According to r²SCAN, SrMg (#221) has a mean Bader atomic volume of strontium of 25.7 Å³ and a mean Bader atomic volume of magnesium of 48.2 Å³.